A15 V3Ge in Pm-3n, (110) face, half a layer of Ge termination above V by DFT-r2SCAN => change in distance of the outermost Ge atoms from the slab midplane on relaxation -0.10 angstrom
triclinic CaBiO(PO4) in P-1, (010) face, O termination above P by DFT-r2SCAN => change in distance of the outermost O atoms from the slab midplane on relaxation -0.38 angstrom
tetragonal Cu2AuPSe4 in I-42m, (001) face, half a layer of Cu termination above 2 Se by DFT-r2SCAN => change in distance of the outermost Cu atoms from the slab midplane on relaxation -1.16 angstrom
V2Ru in I4/mmm, (001) surface, ending in half a plane of Ru over V by DFT-r2SCAN => change in distance of the outermost Ru atoms from the slab midplane on relaxation -0.27 angstrom